{"compound": "Ir_5/α-cristobalite SiO2(101), F coverage 4.9 per nm²", "system": "lowest-energy isomer identified, without surface reaction", "method": "PBEsol", "remark": "the same calculation in r2SCAN+rVV10 missed its lab check; a lower flat form between the capping groups may have been missed; a cluster reacted with the surface in this method; the flat form may be barely stable, or a saddle; the flat form isn't level", "energy per atom relative to the bulk metal [eV]": 3.77, "energy released per atom on forming the adsorbed cluster from free gas-phase atoms (positive if exothermic) [eV]": 4.60}
{"compound": "Ru_6 on Si(111) terminated with 1 ML CH3, counted as one CH3 per top Si atom", "system": "lowest-energy isomer identified, without surface reaction", "method": "r2SCAN+rVV10", "remark": "this method missed its lab check", "energy per atom relative to the bulk metal [eV]": 3.21, "energy released per atom on forming the adsorbed cluster from free gas-phase atoms (positive if exothermic) [eV]": 3.46}
{"compound": "a 4-atom Fe cluster on bare monoclinic HfO2(-111)", "system": "lowest form found, unreacted with the surface", "method": "r2SCAN+rVV10", "remark": "this method missed its lab check", "energy per atom relative to the bulk metal [eV]": 1.87, "energy released per atom on forming the adsorbed cluster from free gas-phase atoms (positive if exothermic) [eV]": 3.01, "fragmentation energy into adsorbed clusters of 2 and 2 atoms [eV]": 1.75}
{"compound": "cluster of 4 Ta atoms on a WSe2 monolayer", "system": "lowest-energy isomer identified, without surface reaction", "method": "PBEsol", "remark": "the same calculation in r2SCAN+rVV10 missed its lab check", "energy per atom relative to the bulk metal [eV]": 3.40, "energy released per atom on forming the adsorbed cluster from free gas-phase atoms (positive if exothermic) [eV]": 5.53}
{"compound": "Pt_3 cluster adsorbed on a freestanding MoS2 monolayer with a top-side S vacancy concentration of 1/16", "system": "lowest-energy isomer identified, without surface reaction", "method": "rev-vdW-DF2", "remark": "the same calculation in r2SCAN+rVV10 missed its lab check", "energy per atom relative to the bulk metal [eV]": 1.38}
{"compound": "a 5-atom Ir cluster on bare RuO2(110)", "system": "lowest form found, unreacted with the surface", "method": "PBEsol", "remark": "the same calculation in r2SCAN+rVV10 missed its lab check; the slab's magnetism may be an artefact", "energy per atom relative to the bulk metal [eV]": 1.82, "energy released per atom on forming the adsorbed cluster from free gas-phase atoms (positive if exothermic) [eV]": 6.55}
{"compound": "a 4-atom Rh cluster on β-Si3N4(10-10) with 4.5 NH2 and 4.5 NH per nm²", "system": "lowest form found, unreacted with the surface", "method": "PBEsol", "remark": "the same calculation in r2SCAN+rVV10 missed its lab check; may include a change of the surface itself; an atom lies within the surface", "energy per atom relative to the bulk metal [eV]": 2.47, "energy released per atom on forming the adsorbed cluster from free gas-phase atoms (positive if exothermic) [eV]": 4.20, "fragmentation energy into adsorbed clusters of 2 and 2 atoms [eV]": 3.45}
{"compound": "a 2-atom Co cluster on bare TiN(111), ending in Ti", "system": "lowest form found, unreacted with the surface", "method": "r2SCAN+rVV10", "remark": "this method missed its lab check; the slab's magnetism may be an artefact; its magnetic state differs between methods; the reference is hcp Co, though this method puts fcc lower", "energy per atom relative to the bulk metal [eV]": 0.60}